{"formula": "FeO4Si", "sg": "C2/c", "xc": "r2SCAN+U", "bulk modulus B [GPa]": 108}
{"formula": "BNa5O4", "sg": "I222", "case": "(130) surface plane", "xc": "r2SCAN meta-GGA", "surface formation energy [J/m2]": 0.63}
{"formula": "Ag3GaSe4Sr", "sg": "Pnna", "xc": "r2SCAN meta-GGA", "calculated smallest valence-to-conduction band separation at the same k-point [eV]": 0.69}
{"formula": "In3Te4I", "sg": "C2", "xc": "r2SCAN+rVV10", "elastic shear modulus [GPa]": 11, "modulus of elasticity in tension [GPa]": 28}
{"formula": "Dy2ScGe2", "sg": "P4/mbm", "case": "compare: mixture", "xc": "PBEsol against the same mixture", "ΔE vs. competing-phase mixture (PBEsol) [meV per atom]": 3}
{"formula": "GaHf3In2", "sg": "P6_3/mmc", "xc": "r2SCAN meta-GGA", "formation energy [eV/atom]": -0.18}
{"formula": "Nb2O7Zr", "sg": "Pnna", "xc": "r2SCAN+rVV10", "net magnetic moment μ [μ_B/atom]": 0.00}
{"formula": "Ca3Cs23F48GdNi4", "sg": "Cm", "xc": "r2SCAN+U", "calculated smallest valence-to-conduction band separation at the same k-point [eV]": 1.08}
{"formula": "Mg3NTe2", "sg": "I4/mmm", "xc": "r2SCAN+rVV10", "density [g/cc]": 4.32, "ΔE vs. competing phases [meV per atom]": 237, "E_coh [eV/atom]": 3.26, "D(EF) [per eV per atom]": 0.04}
{"formula": "MgO4Sr3", "sg": "Pmmm", "xc": "r2SCAN+U", "V/N [Å3/atom]": 15.6}
{"formula": "Ge3InN5", "sg": "Pca2_1", "xc": "r2SCAN meta-GGA", "V/N [Å3/atom]": 13.1}
{"formula": "OTeTh", "sg": "P4/nmm", "xc": "r2SCAN+rVV10", "formation energy [eV/atom]": -2.93}
{"formula": "InSbTe3", "sg": "R3m", "xc": "r2SCAN+rVV10", "V/N [Å3/atom]": 32.1}
{"formula": "CuF4Sr", "sg": "Pnma", "xc": "r2SCAN meta-GGA", "maximum local magnetic moment [μB]": 0.73, "saturation magnetization [T]": 0.00, "E(lowest non-FM order) − E(FM) [meV per magnetic atom]": -18}
{"formula": "Fe3RuY2", "sg": "R-3m", "case": "(0001) surface plane", "xc": "r2SCAN meta-GGA", "surface formation energy [J/m2]": 1.74}
{"formula": "Mo3C2H", "sg": "P63/mmc", "xc": "r2SCAN meta-GGA", "density [g/cc]": 8.81, "ΔE vs. competing phases [meV per atom]": 51, "E_coh [eV/atom]": 5.85, "D(EF) [per eV per atom]": 0.40}